Calculated properties

With r2SCAN-D4//PBE0-D3(BJ), we obtain for the gas-phase reaction Y(iBu)3 → YH(iBu)2 + Me2C=CH2 (remark: not checked against measurements; the saddle lies below the separated products) an activation enthalpy at 298 K (one step) of 52.5 kJ/mol.